We ran optB88-vdW on PdTl2Cl6 (Fm-3m) and found that its heat of formation is -0.99 eV/atom.
We ran HISS on the (100) surface of Sr4CaS5 (I4/mmm) (8.4 Å film) and found that its theoretical minimum vertical band gap is 3.458 eV.
When the (11-20) face of rhombohedral O1 Rb2 (R-3m) (4.2 Å thick) is calculated with HSE06 (remark: doubtful: the cells may differ in a second way, such as a distortion that only some of them made, so their differences needn't come from the stated change), the electron affinity (EA) is 1.17 eV.
When the (10-10) surface of MgLaPd2Ge2 (P-3m1) (3.7 Å film) is calculated with HSE06, the mean density of states in a window of roughly ±0.2 eV centred on EF is 0.403 states/eV per atom.
When orthorhombic Al4 As1 N1 P2 (Pmm2) is calculated with PBEsol, the theoretical width of the largest electronic gap close to EF is 0.763 eV and the theoretical energy of the lowest unoccupied state relative to the highest occupied state is 0.763 eV.
When the (110) face of orthorhombic Al1 As1 In1 Sb1 (Pmn21) (15.0 Å thick) is calculated with SCAN, the electron affinity (EA) is 3.98 eV.
When a neutral germanium-on-nitrogen antisite defect (site 3 of 4) in monoclinic Ga4 Ge1 N6 Zn1 (Cm) (36-atom simulation cell) is calculated with r²SCAN, the average outward relaxation of the first-neighbor shell around the defect is 0.296 Å and the largest displacement of a host atom is 0.411 Å.
We ran HSE06 on the (110) face of cubic Al1 Y2 Zn1 (Fm-3m) (7.5 Å thick) (remark: doubtful) and found that its mean density of states in a window of roughly ±0.2 eV centred on EF is 0.531 states/eV per atom.
When manganese replacing titanium in tetragonal Cu1 Mo1 Ti2 (P4/mmm) (1 out of 16) is calculated with MACE-MPA-0 (machine-learned potential), the substitution energy E_sub is 0.52 eV.
We ran r²SCAN on monoclinic Hf2 Mg3 Sb8 Sr1 Zr2 (C2/m) and found that its heat of formation is -0.58 eV/atom.
When orthorhombic Au4 Br5 Cs4 I7 (Cmm2) is calculated with PET-MAD-S 1.6 (machine-learned potential), the Voigt–Reuss–Hill shear modulus is 6.59 GPa, the aggregate Young's modulus Y (VRH) is 17.43 GPa, the ω_max(Γ) of the simulation cell is 237.2 cm^-1, the enthalpy of mixing ΔH_mix from the I4/mmm end members CsAuBr3 and CsAuI3 is -1.315 meV atom⁻¹, the Poisson's ratio (Voigt–Reuss–Hill average) is 0.324 and the polycrystalline P-wave velocity is 2.128 km s⁻¹.
We ran optB86b-vdW on the (001) face of tetragonal Ru4 Sc1 Sn6 (I-42m) (14.6 Å thick) and found that its mean density of states in a window of roughly ±0.2 eV centred on EF is 0.526 states/eV per atom.